| formula | space group | case | method | remark | result |
|---|---|---|---|---|---|
| Ga2InN3 | P6_3mc | +3% strain along the [11-20] axis, no transverse cell relaxation | PET-OMat-S (machine-learned potential) | - | energy relative to the unstrained cell 9.271 meV/atom; uniaxial stress, positive in tension 7.251 GPa |
| GaIn3Se4 | I-42m | +1.5% [001] uniaxial strain | PW91 | - | energy relative to the unstrained cell 1.170 meV/atom; uniaxial stress, positive in tension 0.932 GPa |
| AgIn2 | R3m | +1.5% uniaxial strain along [11-20] | PET-MAD-S 1.6 (machine-learned potential) | doubtful: the cells may differ in a second way, such as a distortion that only some of them made, so their differences needn't come from the stated change | energy relative to the unstrained cell -11.56 meV/atom; uniaxial stress, positive in tension 1.050 GPa |
| Y2C2IBr | - | sheet, +1.5% uniaxial strain in its plane, at right angles to a shortest lattice vector | GGA-PBE | - | energy relative to the unstrained cell 0.801 meV/atom; uniaxial stress, positive in tension 0.957 N/m |
| Hf2CN | R-3m | -1% biaxial strain in the (0001) plane | MACE-MPA-0 (machine-learned potential) | - | energy relative to the unstrained cell 4.587 meV/atom; mean in-plane stress, positive in tension -6.223 GPa |
| S3SbTl3 | R3m | +2.25% shear deformation between [0001] and [1-100] | SevenNet-0 (machine-learned potential) | - | energy relative to the unstrained cell 0.098 meV/atom; shear stress 0.050 GPa |
| CNNbTa | Cm | +2.4% strain along the [100] axis, no transverse cell relaxation | PET-MAD-S 1.6 (machine-learned potential) | - | energy relative to the unstrained cell 9.118 meV/atom; uniaxial stress, positive in tension 10.78 GPa |
| skutterudite RhSb3 | - | (001) biaxial strain, ε = +1.2% | LDA | - | energy relative to the unstrained cell 4.735 meV/atom; mean in-plane stress, positive in tension 2.601 GPa |
| AsGaInP | P3m1 | +2.25% [0001] uniaxial strain | LDA | - | energy relative to the unstrained cell 5.034 meV/atom; uniaxial stress, positive in tension 3.024 GPa |
| GeSe | - | nanosheet, +1% equibiaxial in-plane strain | PET-OMat-S (machine-learned potential) | doubtful: it relaxed to a cell whose proportions differ from the given one's by over 8% | energy relative to the unstrained cell 1.271 meV/atom; mean in-plane stress, positive in tension 0.455 N/m |
| Sc3Fe2Si3 | Cmcm | +3.38% shear strain between [100] and [010] | PET-OMat-S (machine-learned potential) | - | energy relative to the unstrained cell 5.149 meV/atom; shear stress 3.125 GPa |
| wurtzite AlN | P6_3mc | under biaxial strain of +3.6% in the (0001) plane, other dimensions fixed | GGA-PBEsol | - | energy relative to the unstrained cell 40.19 meV/atom; mean in-plane stress, positive in tension 15.85 GPa |
| CdGa2SnO6 | P-3m1 | -1% biaxial strain in the (0001) plane | CHGNet 0.3.0+D3(BJ) (machine-learned potential) | - | energy relative to the unstrained cell 1.587 meV/atom; mean in-plane stress, positive in tension -2.076 GPa |
| Li2CdSiO4 | C2/m | +2.4% biaxial strain in the (001) plane | PET-OMAD-S (machine-learned potential) | - | energy relative to the unstrained cell 7.185 meV/atom; mean in-plane stress, positive in tension 4.726 GPa |
| CrFeLuO4 | R3m | +3.6% strain along the [0001] axis, no transverse cell relaxation | CHGNet 0.3.0 (machine-learned potential) | - | energy relative to the unstrained cell 8.765 meV/atom; uniaxial stress, positive in tension 6.031 GPa |
| Pt7PdGeSi7 | Pm | +1% biaxial strain in the (001) plane | PET-MAD-S 1.6 (machine-learned potential) | - | energy relative to the unstrained cell 2.115 meV/atom; mean in-plane stress, positive in tension 2.188 GPa |